crystal & system & theory & remark & dE_m/dε for in-plane biaxial strain, (001) plane (ε > 0 in tension, min. over orientations) [meV/%] & strain derivative of the migration barrier for biaxial strain in the (001) plane (tensile positive), maximum over orientations [meV/%] & min. dE_m/dε over orientations (uniaxial stress ∥ [110], tensile ε > 0) [meV/%] & upper limit over orientations of the slope of hopping barrier versus tensile strain, uniaxial loading along [110] [meV/%] \\
\hline
α-calcium fluoride & interstitial chromium diffusion, path: the lowest for long-range travel, charge +3 & DFT-HSE06 & the supercell may bias an open shell's anisotropy; not checked against measurements & -79 & 4 & -98 & 58 \\